2D GeSe (monolayer, SnS prototype), at +2% strain along the zigzag axis with the other axis held, in a form with the polar displacement turned along the zigzag axis, on the polar form's lattice
functional: r²SCAN+rVV10
remark: not checked against measurements
energy referenced to the polar state: 508.35 meV per 4-atom cell

2D SnSe (monolayer, SnS prototype), at +4% strain along the armchair axis with the other axis held, in a form with the polar displacement turned along the zigzag axis, on the polar form's lattice
functional: PBEsol
remark: not checked against measurements
energy referenced to the polar state: 15.62 meV per 4-atom cell

an SnS-type monolayer of GeS, at +4% strain along the zigzag axis with the other axis held, in a form with the polar displacement turned along the zigzag axis, on the polar form's lattice
functional: r²SCAN
remark: not checked against measurements
energy referenced to the polar state: 869.47 meV per 4-atom cell

SnS-structured SnS in the monolayer limit, at +1% biaxial strain, in a form with the polar displacement turned along the zigzag axis, on the polar form's lattice
functional: r²SCAN+rVV10
remark: not checked against measurements
energy referenced to the polar state: 132.86 meV per 4-atom cell

2D SnTe (monolayer, SnS prototype), at +4% strain along the armchair axis with the other axis held, in a form with no polar shift, on the polar form's lattice
functional: LDA
remark: not checked against measurements
energy referenced to the polar state: 9.32 meV per 4-atom cell